Computed values

DFT-r2SCAN gives the (10-10) surface of BaMg2 [P63/mmc] a specific surface energy of 0.48 J m-2.

r²SCAN+rVV10 gives the (201) surface of ScZr2Si2 [P4/mbm] a specific surface energy of 1.99 J m-2.

DFT-r2SCAN predicts that the (103) surface plane of Co2 Ir1 Sc5 [I4/mcm] has a specific surface energy of 1.58 J m-2.

r²SCAN+rVV10 gives the (0001) surface plane of 1T-chromium ditelluride a specific surface energy of 0.27 J m-2.

DFT-r2SCAN gives the (310) surface plane of Nb8 Zn1 [I4/mmm] a specific surface energy of 2.34 J m-2.

DFT-PBEsol predicts that the (110) surface plane of C1 Mg2 Sc6 [Fm-3m] has a specific surface energy of 1.46 J m-2.

DFT-r2SCAN predicts that the (100) surface of Mg2Ge2As3P [C2] has a specific surface energy of 0.82 J m-2.

DFT-r2SCAN predicts that the (201) surface plane of Ca2 Ge7 O16 [P-4b2] has a specific surface energy of 1.07 J m-2.

DFT-r2SCAN predicts that the (102) surface plane of chalcopyrite copper indium selenide [I-42d] has a specific surface energy of 0.46 J m-2.

DFT-r2SCAN predicts that the (51-2) surface of CsBi4Se7 [C2/m] has a specific surface energy of 0.21 J m-2.

r²SCAN+U predicts that the (11-21) surface of PbNi6Mn2Te3O18 [P63/m] (remark: may be polar) has a specific surface energy of 1.37 J m-2.

DFT-r2SCAN predicts that the (010) surface of ZrSnO4 [Cmmm] has a specific surface energy of 1.31 J m-2.

DFT-r2SCAN predicts that the (30-31) surface plane of WC-type ruthenium monoboride has a specific surface energy of 3.11 J m-2.

r²SCAN+U predicts that the (11-20) surface of rhombohedral BiFeO3 [R3c] has a specific surface energy of 1.14 J m-2.

DFT-r2SCAN predicts that the (111) surface plane of Hf3 O1 Zn3 [Fd-3m] has a specific surface energy of 1.70 J m-2.

r²SCAN+rVV10 gives the (001) surface plane of Ba3 O9 Ru2 Sr1 [C2/c] (remark: may be polar) a specific surface energy of 1.27 J m-2.

DFT-r2SCAN gives the (10-12) surface plane of Ga1 Hf1 Pd2 [P63/mmc] a specific surface energy of 1.69 J m-2.

DFT-r2SCAN gives the (111) surface plane of O12 Y4 Zr3 [P-1] a specific surface energy of 0.99 J m-2.

r²SCAN+rVV10 predicts that the (123) surface of K2Cu2SnTe4 [Ibam] has a specific surface energy of 0.31 J m-2.

DFT-r2SCAN predicts that the (107) surface of ThSi2-type YSi2 [I41/amd] has a specific surface energy of 0.60 J m-2.

DFT-r2SCAN predicts that the (11-22) surface plane of Al3 Hf5 N1 [P63/mcm] has a specific surface energy of 1.97 J m-2.

DFT-r2SCAN gives the (11-20) surface plane of Nb3 Se4 [P63/m] a specific surface energy of 0.73 J m-2.

DFT-r2SCAN gives the (100) surface plane of titanite-type CaAlSiO4F a specific surface energy of 0.98 J m-2.

DFT-r2SCAN gives the (11-20) surface plane of Ru5 V4 Zn1 [R-3m] a specific surface energy of 2.59 J m-2.

DFT-r2SCAN predicts that the (100) surface plane of Al1 Cu2 In1 S2 Se2 [C2] has a specific surface energy of 0.78 J m-2.

r²SCAN+rVV10 gives the (010) surface plane of Bi1 In7 Se20 [Cm] (remark: perhaps lowered by a distortion) a specific surface energy of 0.39 J m-2.

DFT-r2SCAN predicts that the (01-18) surface of LiTi3Rh4 [R-3m] has a specific surface energy of 1.94 J m-2.

DFT-r2SCAN predicts that the (10-10) surface plane of cinnabar-type mercury(II) selenide has a specific surface energy of 0.15 J m-2.

r²SCAN+rVV10 predicts that the (102) surface plane of tetragonal silver indium disulfide has a specific surface energy of 0.61 J m-2.

r²SCAN+rVV10 gives the (10-14) surface plane of TlSbTe2 (thallium antimony ditelluride) [R-3m] a specific surface energy of 0.32 J m-2.

DFT-r2SCAN gives the (11-1) surface plane of Al4 Tc1 [Cm] a specific surface energy of 1.29 J m-2.

r²SCAN+rVV10 gives the (0001) surface plane of S4 Sn3 [R-3m] a specific surface energy of 0.16 J m-2.